Simulation summary

Within the study of a defect in HSE06 (with r2SCAN+rVV10's lattice and size correction), vanadium incorporated on the Ge sublattice in ZnAg2GeTe4 (No. 82) is found to have an acceptor transition level of the defect above the valence band maximum (HSE06) of 0.04 eV and a deepest defect transition level measured from the nearer of the VBM and CBM (HSE06) of 0.04 eV.
Within the study of a defect in HSE06 (with r2SCAN's lattice and size correction), Ga incorporated on the Zn sublattice (Ga(Zn)) in zinc molybdenum oxide ZnMo2O7 (No. 4) is found to have an acceptor transition level of the defect above the valence band maximum (HSE06) of 4.53 eV, a deepest defect transition level measured from the nearer of the VBM and CBM (HSE06) of 1.06 eV and a dopant donor level below the CBM (HSE06) of 1.06 eV.